With scalar-relativistic Hartree-Fock, we obtain for an isolated pair of neutral B and Ta atoms (lowest electronic state found, classical scattering by the repulsive part of the potential, by centre-of-mass energy) (remark: not checked against measurements) a momentum-transport cross section for collisions at 100 eV of 2.52 Å², a momentum-transport cross section for collisions at 300 eV of 1.47 Å², a momentum-transport cross section for collisions at 1000 eV of 0.706 Å² and a momentum-transport cross section for collisions at 3000 eV of 0.321 Å². With scalar-relativistic ωB97M-V, we obtain for an isolated N⁰–Pb⁰ atom pair (lowest electronic state found, classical scattering by the repulsive part of the potential, by centre-of-mass energy) (remark: not checked against measurements) a momentum-transport cross section for collisions at 100 eV of 3.19 Å², a momentum-transport cross section for collisions at 300 eV of 1.90 Å², a momentum-transport cross section for collisions at 1000 eV of 0.960 Å² and a momentum-transport cross section for collisions at 3000 eV of 0.454 Å². With scalar-relativistic r²SCAN, we obtain for an isolated F⁰–Tl⁰ atom pair (lowest electronic state found, classical scattering by the repulsive part of the potential, by centre-of-mass energy) (remark: not checked against measurements) a momentum-transport cross section for collisions at 100 eV of 3.46 Å², a momentum-transport cross section for collisions at 300 eV of 2.10 Å², a momentum-transport cross section for collisions at 1000 eV of 1.08 Å² and a momentum-transport cross section for collisions at 3000 eV of 0.528 Å². With scalar-relativistic LDA, we obtain for an isolated Li⁰–Kr⁰ atom pair (lowest electronic state found, classical scattering by the repulsive part of the potential, by centre-of-mass energy) (remark: not checked against measurements) a momentum-transport cross section for collisions at 100 eV of 2.04 Å², a momentum-transport cross section for collisions at 300 eV of 0.984 Å², a momentum-transport cross section for collisions at 1000 eV of 0.393 Å² and a momentum-transport cross section for collisions at 3000 eV of 0.143 Å². With scalar-relativistic CCSD(T), we obtain for an isolated pair of neutral Cl and Ar atoms (lowest electronic state found, classical scattering by the repulsive part of the potential, by centre-of-mass energy) (remark: not checked against measurements) a momentum-transport cross section for collisions at 100 eV of 3.45 Å², a momentum-transport cross section for collisions at 300 eV of 1.99 Å² and a momentum-transport cross section for collisions at 1000 eV of 0.861 Å². With scalar-relativistic MP2, we obtain for an isolated pair of neutral V and Hf atoms (lowest electronic state found, classical scattering by the repulsive part of the potential, by centre-of-mass energy) (remark: not checked against measurements; less sure, as one determinant describes the pair poorly; far from CCSD(T), as second order isn't enough) a momentum-transport cross section for collisions at 100 eV of 3.81 Å², a momentum-transport cross section for collisions at 300 eV of 2.52 Å², a momentum-transport cross section for collisions at 1000 eV of 1.46 Å² and a momentum-transport cross section for collisions at 3000 eV of 0.791 Å².